compound, space group, method, remark, result, measured
TmZn, Pm-3m, DFT (PBE), -, incompressibility 66 GPa, bulk modulus 70.7 GPa (300 K)
ruthenium dioxide, P42/mnm, LAK, "the same as without the splitting, since it is a metal in LAK", top Γ-point phonon frequency ν_max with the long-range dipole-dipole (LO-TO) correction 695 cm^-1, -